- Zr3TiN2 (Amm2): r2SCAN mean distance from Ti to its 3 nearest neighbours 2.106 Å
- TiV3Mo2Ru2N4 (C2): r2SCAN mean distance from Ti to its 3 nearest neighbours 2.083 Å, mean distance from V to its 3 nearest neighbours 2.025 Å